First-principles data

With r2SCAN on HSE06 geometries, we obtain for a W dopant on a Hf site adjacent to an interstitial H atom in baddeleyite-type hafnium oxide (defect charge 0, electron spin 1/2, point symmetry ~C1) a total hydrogen spin population of 0.00 electrons, a total hafnium spin population of 0.04 electrons, a total oxygen spin population of 0.20 electrons and a total tungsten spin population of 0.76 electrons.